First-principles data

Q: What does DFT (PBE) give for a sheet of WMoSe4 (remark: doubtful: it includes the strain energy of another functional's geometry)?
A: The energy of formation is -0.5 eV/atom.

Q: What does DFT (PBE) give for HoFe2Ni4Al6 (Immm)?
A: The energy of formation is -0.5 eV/atom.

Q: What does PET-OMat-S (machine-learned potential) give for TiPt2NiSi4 (Pm)?
A: The energy of formation is -0.5 eV/atom.

Task: estimate the PET-OMAD-S (machine-learned potential) result for HfZrSi2 (Cmmm).
Answer: energy of formation -0.6 eV/atom